| compound | space group | theory | result |
|---|---|---|---|
| WTaMoRu5 | Cm | GGA-PBEsol | mean Mo–neighbor distance (12 nearest neighbors) 2.732 Å; mean Ta–neighbor distance (12 nearest neighbors) 2.746 Å |
| Mo2WPt6Cu3 | Cmmm | r2SCAN meta-GGA | mean Mo–neighbor distance (12 nearest neighbors) 2.749 Å |